DFT results

We ran DFT-PBEsol on a (100) slab of AlGa₂P₂Sb (Imm2, orthorhombic) (8.0-Å-thick slab) and found that its theoretical smallest direct gap is 1.236 eV.